First-principles data

Formula; Symmetry; System; Theory; Remark; Surface energy [J/m2]
intermetallic Ir2In3(0001); P-3m1, No. 164; film thickness 5.5 Å; HISS; doubtful: it includes the strain energy of another functional's geometry; 1.25
ordered W0.5Mo0.5Ge2(010); Cmmm, No. 65; film thickness 4.1 Å; HSE06; doubtful: it includes the strain energy of another functional's geometry; 1.78
Ba4Ga; I4/m; (101) surface, 11.6 Å film; PET-MAD-S 1.6 (machine-learned potential); -; 0.45
ordered W0.5Mo0.5GeSi(010); Amm2, No. 38; film thickness 9.2 Å; PBEsol; -; 2.17
La2In; Pnma; (001) surface, 4.9 Å film; BLYP; doubtful: it includes the strain energy of another functional's geometry; 0.64
intermetallic NbRh(001); P2/m, No. 10; film thickness 11.3 Å; PET-OMAD-S (machine-learned potential); -; 2.13
ordered PbS0.2Se0.4Te0.4(010); C2/m, No. 12; film thickness 8.8 Å; HSEsol; doubtful: it includes the strain energy of another functional's geometry; 0.30
intermetallic Ta3Nb2Fe(100); Cmmm, No. 65; film thickness 9.0 Å; HSE06; doubtful: it includes the strain energy of another functional's geometry; 2.29